Compound; Space group; Case; Theory; Remark; Result
L10 TiAl(111) under a thin melt-quenched TiN layer; -; layer of 43 atoms per nm², mean of 2 samples, 111 Å² surface cell; r2SCAN meta-GGA; a learned potential made the layer; "mean Al-N bond length between added atoms and substrate 2.03 angstrom; mean Al-Ti bond length between added atoms and substrate 2.91 angstrom; mean Ti-N bond length between added atoms and substrate 2.10 angstrom; ⟨d(Ti–Ti)⟩ for adsorbate–substrate bonds 3.02 angstrom"
non-crystalline SiCN hydrogenated to 39 at.% H (cell formula Si36N22C28H54); -; reaction Si-H + NH3 → Si-NH2 + H2 of one molecule with one Si-H bond, at one 1.49 Å bond picked as typical, with the attacked Si bonded to 1 H and 3 C, and the leaving H to 1 Si; r²SCAN+rVV10; "this method missed its lab check on reaction energies; the glass is a bond-switching model"; ΔEr (free gas + empty glass → reacted glass + free gaseous byproduct, < 0 if favorable) -0.47 eV
amorphous Al2O3 with 7.2 OH per nm²; -; "reaction [C4H12NSi]* + Mo(cht)(CO)3 → [C4H12NSi]Mo(cht)(CO)2* + CO (Mo(cht)(CO)3 = tricarbonyl(cycloheptatriene)molybdenum) at a full inhibitor layer of bis(dimethylamino)dimethylsilane (bound by SiMe2(NMe2)2 + H* → SiC4H12N* + C2H7N; 1.8 per nm²), 1.11 nm² cell"; rev-vdW-DF2//r²SCAN+rVV10; "not checked against measurements; a spectator ligand has slipped on or left its metal; an unconfirmed saddle; one patch of a glass that a learned potential made; the slab has a lower form"; "saddle-point energy relative to the isolated reactants 1.28 eV; energy barrier with respect to the adsorbed state 1.89 eV"
wurtzite Al0.75Sc0.25N with compensating vacancies on 2.08% of the cation sites and compensating vacancies on 2.08% of the N sites; -; stress-free, one quasi-random Al35Sc12N47 cell, single domain; DFT (PBEsol); -; "d33 24.2 pm/V; d31 -8.0 pm/V; d15 -2.5 pm/V; film piezoelectric modulus d33,f under substrate clamping, along c 14.22 pm/V"
OH adsorbed on CO-precovered Rh(111) with 9.9 CO per nm²; -; 1.01 nm² cell; rev-vdW-DF2; this method missed its lab check on clean surfaces; "energy of formation from H2O(g) and H2(g) 0.30 eV; change in adsorption energy relative to the clean surface (positive = weaker binding) 0.31 eV"
the reaction SiCl(CH3)2* → SiClCH3* + CH3* on Cu(111); -; -; optB88-vdW//rev-vdW-DF2; not checked against measurements; reaction energy E_rxn, non-interacting separate adsorbates 0.96 eV
SiH3/TaSi2(10-12) adlayer system with Si termination; -; 1.53 nm² cell; optB88-vdW//rev-vdW-DF2; not checked against measurements; "adsorbate formation energy averaged over the layer, 0.7 nm⁻², with chemical potentials set by SiH4(g) and H2(g) -0.73 eV; adsorbate formation energy averaged over the layer, 2.6 nm⁻², with chemical potentials set by SiH4(g) and H2(g) -0.81 eV; adsorbate formation energy averaged over the layer, 3.9 nm⁻², with chemical potentials set by SiH4(g) and H2(g) -0.78 eV; adsorbate formation energy averaged over the layer, 5.2 nm⁻², with chemical potentials set by SiH4(g) and H2(g) -0.74 eV"
Br loss from SiHBr* to give SiH* and Br* on the Si-terminated (10-11) facet of hexagonal-phase MoSi2; -; -; optB88-vdW//rev-vdW-DF2; the same calculation in rev-vdW-DF2 missed its lab check; reaction barrier measured from the adsorbed reactant 0.37 eV
isolated neutral Cd–Te atom pair; -; lowest electronic state found, classical scattering by the repulsive part of the potential, Cd striking Te at rest, by laboratory energy; scalar-relativistic r²SCAN; not checked against measurements; "nuclear stopping power per unit atomic number density at 188 eV 508 eV Å²; nuclear stopping power per unit atomic number density at 564 eV 1010 eV Å²; nuclear stopping power per unit atomic number density at 1881 eV 1910 eV Å²; nuclear stopping power per unit atomic number density at 5643 eV 3110 eV Å²"
NH3(ads) → NH2(ads) + H(ads) on Mo(110) at a N(CH3)2 precoverage of 4.5 nm⁻²; -; 1.12 nm² cell; RPBE//rev-vdW-DF2; "the barrier may be too high, as the path starts above the reactants' lowest state; the layer rearranges into a higher form than its reference, and a lower one may exist"; coverage-induced shift of the transition-state energy from its clean-surface value, both relative to the gas phase 0.85 eV
amorphous 4:2:3 indium-gallium-zinc oxide; -; "O atom (bonded to 1 In and 3 Zn; 2.84 Å from the defect) at an O vacancy holding one H (charge -1; as H on metal; the missing O was bonded to 1 In, 1 Ga and 1 Zn; nearest metals Ga at 1.4 Å, In at 1.8 Å, Zn at 2.2 Å, In at 3.2 Å and Zn at 3.3 Å)"; r2SCAN meta-GGA; "not checked against measurements; a learned potential made the glass; it may ionize in a larger cell; metals trap two of the electrons, and in HSE06 such forms are almost never as stable as charge +1; without the cell's charged background, about 0.2 eV higher per unit of positive charge; with the core hole its sign may differ"; "initial-state O 1s core-level shift (CLS) from the mean O binding energy in the defect-free film -0.04 eV; change in the atom's initial-state O 1s binding energy on introducing the defect 0.11 eV"
an isolated pair of neutral Ag and Sn atoms; -; lowest electronic state found, relative to the separate atoms; scalar-relativistic CCSD(T); not checked against measurements; "interaction energy ΔE_int at 0.9 Å 415.2 eV; interaction energy ΔE_int at 1 Å 268.7 eV; interaction energy ΔE_int at 1.1 Å 176.3 eV; interaction energy ΔE_int at 1.2 Å 114.0 eV; interaction energy ΔE_int at 1.3 Å 72.63 eV; interaction energy ΔE_int at 1.4 Å 46.20 eV"
gas-phase reaction PbH4 → PbH2 + H2; -; -; transition-state theory on ωB97M(2)//PBE0-D3(BJ); not checked against measurements; "log10(k∞/s⁻¹) at 200 °C -5.3; log10(k∞/s⁻¹) at 300 °C -1.9; log10(k∞/s⁻¹) at 400 °C 0.6"
an isolated pair of neutral Mg and Sr atoms; -; lowest electronic state found, positive if the Sr end is positive; scalar-relativistic r²SCAN; -; "dipole moment function μ(R) at R = 0.5 Å 2.71 D; dipole moment function μ(R) at R = 0.6 Å 2.44 D; dipole moment function μ(R) at R = 0.7 Å 3.58 D; dipole moment function μ(R) at R = 0.8 Å 3.65 D; dipole moment function μ(R) at R = 0.9 Å 3.51 D; dipole moment function μ(R) at R = 1 Å 3.34 D"
monoclinic HfO2; -; niobium-vacancy pair (Nb_Hf–V_O), on the O site with 3 Hf neighbours at a mean 2.08 Å, net spin 1 μB at charge -2 and 2 μB at charge -3, in a metastable form at charge -2; HSE06 hybrid DFT; the spin is unsure; "configuration coordinate displacement ΔQ for the -2/-3 transition 3.13 amu^½ Å; ΔR_max between charge states -2 and -3 0.19 angstrom"
MeOH adsorbed on Ge(100)-(2×1), with one Cl on each dimer atom; -; coverage 0.78 per nm², intact; ωB97M-V//r²SCAN+rVV10; not checked against measurements; electronic adsorption energy ΔE_ads, exothermic negative -0.44 eV
LuSi; Cmcm; -; DFT (PBEsol); not checked against measurements; "combined area of the spin-up and spin-down Fermi surfaces 19.7 Å⁻²; average carrier speed at the Fermi level 5.51 ×10⁵ m/s; density of states at the Fermi level 0.451 states/(eV atom)"
single Y atom on free-standing ML 1T-SnS2 with a top-bottom S vacancy pair at the shortest possible separation; -; -; RPBE on r²SCAN+rVV10 geometries; "not checked against measurements; a trap on the path costs more to leave"; trans-sheet penetration energy barrier measured from the as-landed position 0.73 eV
clean (110) surface of NiAl; -; Al atom (bonded to 3 C, and to 2 Ni and Al of the surface) of intact adsorbed AlEt3, coverage 1.08 per nm²; r²SCAN+rVV10; -; "shortest Al–C bond 2.00 angstrom; distance from Al to its farthest bonded C neighbor 2.23 angstrom; length of the shortest bond from aluminum to surface nickel 2.66 angstrom; longest adsorbate–surface Al–Ni bond 2.69 angstrom; bond length from adsorbate Al to surface Al 2.70 angstrom; height h above the top non-H atom of the adsorbate-free slab 2.1 angstrom"
gas-phase dissociative ionization e⁻ + 4-ClC6H4NH2 → C6H5ClN (SMILES [NH]c1ccc(Cl)cc1) + H⁺ + 2 e⁻; -; parent molecule: 4-chloroaniline; B2GP-PLYP-D3(BJ)//ωB97X-D3(BJ); "this method's mean absolute error is over its lab check's limit; spin-contaminated"; thermochemical reaction threshold ΔE(0 K) 17.56 eV
amorphous InGaZnO4 (cooled at 3 K/ps); -; nearest metal to an H on metal at interstitial H (charge -1); HSE06 ΔSCF on r²SCAN geometries; "not checked against measurements; a learned potential made the glass; without the cell's charged background, about 0.2 eV higher per unit of positive charge; some sites include a lasting rearrangement of the glass; most sites probably have a lower form"; "Ga 2p XPS binding-energy shift from the element's average in the defect-free film (mean over 6 Ga-occupied sites) -0.26 eV; minimum Ga 2p core-level shift (CLS) across 6 Ga sites, referenced to the mean Ga binding energy in the defect-free film -0.44 eV; Ga 2p binding energy minus its mean over Ga atoms in the defect-free film, highest of 6 sites where the atom in question is Ga -0.12 eV"
gas-phase dissociative ionization e⁻ + C6HF5 → C6HF4⁺ (SMILES Fc1[c]cc(F)c(F)c1F) + F + 2 e⁻; -; parent molecule: pentafluorobenzene; B2GP-PLYP-D3(BJ)//ωB97X-D3(BJ); this method's mean absolute error is over its lab check's limit; thermochemical reaction threshold ΔE(0 K) 14.80 eV
shorted capacitor of polar (Pca21) Hf0.5Zr0.5O2 (001) on Ti-ended TiN(111) and under W(110); -; 8 cation planes thick, ordered alloy, rock-salt TiN and bcc W strained to fit the film, abrupt single-domain model, polarization counted from cubic fluorite, polarized toward the top interface; PBEsol with a finer k-mesh on r²SCAN+rVV10 geometries; the same calculation in HSE06 missed its lab check; "conduction-band offset from the electrode Fermi level (P away from the interface) 0.92 eV; electron barrier height for polarization directed toward the interface 1.63 eV; EF − EV at the interface that the polarisation points away from 3.14 eV; EF − EV at the interface that the polarisation points towards 2.43 eV"
monoclinic HfO2, space group P21/c, doped with calcium (3.12% of cation sites) and containing 1.56% compensating oxygen vacancies; -; clamped to the polar phase's (111) plane at 0% biaxial strain, in its own lowest orientation, one quasi-random Hf31CaO63 cell; r²SCAN+rVV10; "not checked against measurements; the monoclinic phase is strongly distorted"; "tr(ε^S)/3 (static, relative) 25.6; εr,⊥ (static, clamped), long axis ~55° and twofold axis ~55° to the film's normal, normal within its acute angle 20.2; orientationally averaged ε∞ 4.50; ε_min^S (static, smallest principal value) 15.2; intermediate principal value of the clamped static dielectric tensor 21.9; largest principal static relative permittivity ε^S 39.5"
reaction Co(Me-amd)2(g) + 3/2 Al(CH3)2Cl(g) → CoAl(s) + 1/2 AlCl3(g) + 2 CH3CN(g) + 5/2 C2H2(g) + 2 HCN(g) + 7 H2(g); -; Me-amd: N,N'-dimethylacetamidinate; r²SCAN+rVV10//rev-vdW-DF2; this method missed its lab check, putting depositions too far uphill; "reaction energy (electronic) 12.30 eV; ΔG at 200 °C with each gas at 1 bar 3.51 eV; ΔG at 300 °C with each gas at 1 bar 2.05 eV; ΔG at 400 °C with each gas at 1 bar 0.58 eV"
CCHCHCHCHC adsorbed on the Si-terminated TiSi(210) surface (b < c < a); -; -; optB88-vdW//rev-vdW-DF2; the same calculation in rev-vdW-DF2 missed its lab check; energy of formation from CH4(g) and H2(g) 6.61 eV
wurtzite AlN alloyed with Sc at 50% of the cation sites; -; (0001) film at -3% biaxial strain, one quasi-random Al24Sc24N48 cell, uniform polarization reversal through the layered hexagonal structure; HSE06 on r²SCAN+rVV10 geometries; -; calculated band gap (at the transition state) 2.0 eV
1T-TiTe2; P-3m1; -; PBEsol + Boltzmann transport with electron-phonon scattering; "the same calculation in r2SCAN missed its lab check; without dispersion, so weakly bound layers or chains may lie too far apart; the lattice has imaginary phonons at 295 K in one or more functionals"; "electron-phonon resistivity at 295 K along [100] 35.2 μΩ-cm; electron-phonon resistivity at 295 K along [001] 68.1 μΩ-cm; phonon-limited electrical resistivity at 295 K from the direction-averaged conductivity 42.0 μΩ-cm; electron mean free path at 295 K, ρλ/ρph 5.28 nm"
the aqueous conversion of [Ru(OH)4(H2O)2] (octahedral, triplet) to [Ru(OH)4(H2O)2] (octahedral, singlet); -; -; PBE0-D3(BJ)/SMD//B3LYP-D4 with no outer waters; not checked against measurements; Gibbs energy change under standard-state conditions at 25 °C 33.4 kJ/mol
solid Mo(C12H21N2)2(NtBu)O (C12H21N2 has SMILES Cc1c(C(C)(C)C)n[n-]c1C(C)(C)C); -; molecular crystal, space group P-1, 4 formula units per primitive cell; r²SCAN+rVV10//rev-vdW-DF2; the same calculation in rev-vdW-DF2 missed its lab check on differences between like compounds; "ΔE_sub (static, no vibrations) 170.8 kJ/mol; molar enthalpy of sublimation at T = 298 K, taken as the electronic sublimation energy minus 2RT 165.9 kJ/mol"
reaction TiCp(NH)Cl2* → Ti(HCl)CpNCl* on N/Ti-terminated TiN(100); -; -; harmonic transition-state theory on RPBE//rev-vdW-DF2; only an estimate, as no saddle converged; "log10(k1/s⁻¹), forward step, T = 200 °C -15.7; log10(k1/s⁻¹), forward step, T = 300 °C -10.5; log10(k1/s⁻¹), forward step, T = 400 °C -6.9; common logarithm of the rate constant of the back reaction in s⁻¹ at 300 °C 8.7"
an O vacancy with added N near the interface of amorphous HfO2 on amorphous In3GaZn2O8; -; 0.5 Å into the amorphous In3GaZn2O8 from interface 1; HSE06 hybrid DFT; one site in one model; "net spin magnetic moment in charge state -1 0.00 Bohr magnetons; shortest interatomic distance from the N atom to a bonded neighbour, Ga, charge state -1 1.833 angstrom; net atomic charge on the N atom from IAO population analysis, charge state -1 -1.12 e"